First-principles data

When NaAlSiO4 in P63 is calculated with mBJ, the calculated minimum direct band gap is 7.794 eV.